{"formula": "amorphous oxide of In and Ga in the atomic ratio 2:1", "case": "In atom (with a share of the trapped electrons; neighbours O at 2.11, 2.12 and 2.15 Å; nearest metal In at 2.75 Å; 1.8 Å from the defect) at an O vacancy (charge 0; the missing O was bonded to 4 In; nearest metals In at 1.8 Å, In at 2.1 Å, In at 2.3 Å, In at 2.7 Å and Ga at 3.7 Å)", "xc": "LAK ΔSCF on r²SCAN geometries", "remark": "not checked against measurements; a learned potential made the glass", "In 3d XPS binding energy shift vs. the mean over In atoms in the defect-free film [eV]": -0.02}
{"formula": "amorphous oxide with a metal composition of In:Ga:Zn = 3:1:1", "case": "nearest metal to an H on metal at interstitial H (charge -1)", "xc": "r²SCAN ΔSCF", "remark": "not checked against measurements; a learned potential made the glass; without the cell's charged background, about 0.2 eV higher per unit of positive charge; some sites aren't minima in HSE06; some sites include a lasting rearrangement of the glass; most sites probably have a lower form", "mean In 3d core-level binding-energy shift over 18 In sites (relative to the In mean in the defect-free film) [eV]": -0.16, "minimum In 3d core-level binding-energy shift over 18 In sites (relative to the In mean in the defect-free film) [eV]": -0.45, "In 3d chemical shift with respect to the average In 3d binding energy in the defect-free film, highest of 18 sites where that atom is indium [eV]": 0.13, "ΔBE(In 3d) vs. the defect-free film's In mean, avg. of the 4 sites bonded to 4 O + 1 H [eV]": -0.08, "ΔBE(In 3d) vs. the defect-free film's In mean, avg. of the 14 sites bonded to 5 O + 1 H [eV]": -0.19}